Calculated properties

At the DFT (r2SCAN) level, Ni16N3 (R-3m) shows a mass density of 8.47 g/cc, a formation energy with respect to competing phases of 93 meV/atom, a cohesion energy of 4.58 eV/atom and a DOS(EF) of 1.10 per eV per atom.

At the DFT (r2SCAN) level, BeMoO4 (I-4) shows a formation energy per atom of -2.36 eV/atom.

According to r2SCAN+U, BaFeTeO6 (C2) (remark: the magnetic order is undecided) has a maximum magnetic moment on an individual atom of 3.41 μB, a spontaneous magnetization of 0.35 T and an E(lowest non-FM order) − E(FM) of 0.0 meV per magnetic atom.

At the DFT (PBE) level, ErNiB2 (Pnma) shows a mass density of 8.91 g/cc, a formation energy with respect to competing phases of 89 meV/atom and a DOS(EF) of 0.53 per eV per atom.

At the DFT (r2SCAN) level, Sr2CePtO6 (C2/m) shows a net spin moment of 0.00 μB per atom.

At the r2SCAN+rVV10 level, KY2CuS4 (Cmcm) shows a formation energy per atom of -1.95 eV/atom.

According to DFT (r2SCAN), CsK2Cd3P3 (P-62m) has a formation energy per atom of -0.45 eV/atom.

At the DFT (r2SCAN) level, Sc2Se3 (Fddd) shows a mass density of 4.48 g/cc, a formation energy with respect to competing phases of -100 meV/atom and a cohesion energy of 5.10 eV/atom. Experiment gives Sc2Se3 (Fddd) a density of 4.55 g/cm³ (Sc2S3 type, orthorhombic, 298 K) and a cohesive energy of 4.91 eV per atom (heats of formation).

According to r2SCAN+D4, BiAu3S3 (R-3c) has a volume per atom of 23.9 Å³/atom.

At the DFT (r2SCAN) level, Eu2Lu4Zn3Al3 (I4/mmm) shows a net spin moment of 0.00 μB per atom.

At the DFT (r2SCAN) level, Mn2NbO6 (P42/mnm) shows a mass density of 5.35 g/cc, a cohesion energy of 5.68 eV/atom and a DOS(EF) of 0.16 per eV per atom.

According to r2SCAN+U, Cs2KNiF6 (Fm-3m) has a maximum magnetic moment on an individual atom of 2.24 μB and a spontaneous magnetization of 0.19 T.